DFT results

Crystal & Space group & System & Functional & Remark & Energy of formation [eV] \\
\hline
tetragonal CuNi$_{5}$Te$_{8}$ & I$\bar{4}$m2 & neutral nickel vacancy defect (4-fold site), 28-atom cell, from the pure elements & HSE06 & doubtful: it includes the strain energy of another functional's geometry & 0.23 \\
orthorhombic Ti$_{2}$VSi$_{3}$ & Amm2 & neutral silicon on the titanium site (site 1 of 2), 36-atom cell, from the pure elements & PET-OMat-S (machine-learned potential) & - & 0.94 \\
orthorhombic MoRh$_{2}$ & Cmcm & neutral rhodium vacancy defect (next to 4 Mo and 8 Rh), 36-atom cell, Rh-rich & PBEsol & - & 2.69 \\
triclinic ordered PbS$_{0.5}$Se$_{0.25}$Te$_{0.25}$ & P$\bar{1}$ & neutral selenium vacancy defect, 32-atom cell, from the pure elements & rev-vdW-DF2 & doubtful: it includes the strain energy of another functional's geometry & 2.31 \\
monoclinic La$_{2}$ScPdO$_{6}$ & C2/m & neutral oxygen vacancy defect (3-fold site), 30-atom cell, from the pure elements & r2SCAN+rVV10 & - & 2.71 \\
Si2CGe & Pm & neutral Si vacancy (site 8 of 8), 32-atom cell, from the pure elements & PBEsol & doubtful: it relaxed to a cell whose proportions differ from the given one's by over 8% & 0.44 \\
hafnium indium carbide MAX phase & P6$_{3}$/mmc & neutral indium vacancy defect, 32-atom cell, from the pure elements & r2SCAN & - & 3.06 \\
Fr2TlTaO4 & Imm2 & neutral Tl-on-Ta antisite, 32-atom cell, from the pure elements & r2SCAN & - & 11.98 \\
rhombohedral ordered Ga$_{0.25}$Al$_{0.75}$As & R3m & neutral arsenic vacancy defect (site 8 of 8), 48-atom cell, from the pure elements & PBEsol & - & 3.73 \\
orthorhombic ordered Cd$_{0.75}$Zn$_{0.25}$S$_{0.25}$Te$_{0.75}$ & Amm2 & neutral tellurium vacancy defect (next to 4 Cd), 32-atom cell, from the pure elements & HSE06 & - & 1.92 \\
orthorhombic Ca$_{3}$ZnO$_{4}$ & Pmn2$_{1}$ & neutral zinc on the calcium site (site 1 of 2), 32-atom cell, from the pure elements & MACE-MPA-0 (machine-learned potential) & - & 3.23 \\
orthorhombic BaTeSe & Imm2 & neutral selenium on the tellurium site (4-fold site), 36-atom cell, from the pure elements & TM & doubtful: it includes the strain energy of another functional's geometry & 0.28 \\
monoclinic In$_{5}$N$_{2}$P$_{3}$ & Cm & neutral phosphorus interstitial, 30-atom cell, from the pure elements & PBEsol & - & 2.22 \\
trigonal Cd$_{2}$HgTe$_{3}$ & P3m1 & neutral hydrogen interstitial, 36-atom cell, from the pure elements & SevenNet-l3i5 (machine-learned potential) & - & 0.73 \\
hexagonal BaPd$_{6}$Ge$_{4}$ & P$\bar{6}$m2 & neutral germanium interstitial, 33-atom cell, from the pure elements & PBEsol & - & 2.62 \\
PbGe2F6 & C2/m & neutral Pb interstitial, 36-atom cell, from the pure elements & LDA & doubtful: it includes the strain energy of another functional's geometry & 2.50 \\
tetragonal Rh$_{3}$Pt & I4/mmm & neutral rhodium vacancy defect (site 2 of 2), 32-atom cell, Pt-rich & r2SCAN+D3(BJ) & - & 1.59 \\
ReOF2 & - & neutral F vacancy (site 2 of 2) in a sheet, 32-atom cell, from the pure elements & SevenNet-0 (machine-learned potential) & - & 3.07 \\
SrPb2Te3 & P-3m1 & neutral Sr-on-Pb antisite, 24-atom cell, from the pure elements & r2SCAN+rVV10 & - & -3.09 \\
tetragonal La$_{2}$Pd$_{3}$Zn$_{4}$Al & P$\bar{4}$m2 & neutral helium interstitial, 30-atom cell, from the pure elements & PBEsol & - & 1.83 \\
rhombohedral BaAgZn$_{2}$ & R$\bar{3}$m & neutral boron interstitial, 32-atom cell, from the pure elements & BEEF-vdW & doubtful: it includes the strain energy of another functional's geometry & 1.54 \\
monoclinic Au$_{4}$GeBi$_{2}$ & P2$_{1}$/m & neutral germanium interstitial, 28-atom cell, from the pure elements & HSE06 & doubtful: it includes the strain energy of another functional's geometry & 0.82 \\
Hf2TiSe3Te3 & P3m1 & neutral Te vacancy (site 1 of 3), 36-atom cell, from the pure elements & HSE06+D3(BJ) & doubtful: it includes the strain energy of another functional's geometry & 3.74 \\
GaBNP & - & neutral gallium vacancy defect in a sheet, 32-atom cell, from the pure elements & SCAN+rVV10 & doubtful: it includes the strain energy of another functional's geometry & 5.41 \\
cubic TiNi$_{4}$Au & F$\bar{4}$3m & neutral nickel vacancy defect, 24-atom cell, from the pure elements & r2SCAN & - & 1.34 \\
orthorhombic MgZn$_{2}$S$_{3}$ & Cmc2$_{1}$ & neutral zinc vacancy defect, 48-atom cell, from the pure elements & r2SCAN & - & 4.96 \\
monoclinic BaGeAs$_{2}$O$_{8}$ & C2/m & neutral oxygen vacancy defect (site 2 of 3), 36-atom cell, from the pure elements & MACE-MPA-0 (machine-learned potential) & - & 2.16 \\
monoclinic ordered Ge$_{0.125}$Si$_{0.875}$ & P2/c & neutral silicon vacancy defect (site 2 of 4), 32-atom cell, Si-rich & MS0 & doubtful: it includes the strain energy of another functional's geometry & 4.42 \\
SnGeSSe3 & P3m1 & neutral Ge-on-Sn antisite (next to 3 S and 3 Se), 36-atom cell, from the pure elements & HSE06+D3(BJ) & doubtful: it includes the strain energy of another functional's geometry & 0.87 \\
hexagonal CaMn$_{6}$As$_{4}$ & P$\bar{6}$m2 & neutral manganese vacancy defect (11-fold site), 33-atom cell, from the pure elements & BEEF-vdW & not the ground state; doubtful: it includes the strain energy of another functional's geometry & 0.98 \\
In7GaP6As2 & Pm & neutral In vacancy (site 7 of 7), 32-atom cell, from the pure elements & PBEsol & - & 3.46 \\
ordered InSe$_{0.75}$S$_{0.25}$ & - & neutral indium vacancy defect (site 3 of 8) in a sheet, 32-atom cell, from the pure elements & PBEsol+D3 & doubtful: it includes the strain energy of another functional's geometry & 2.33 \\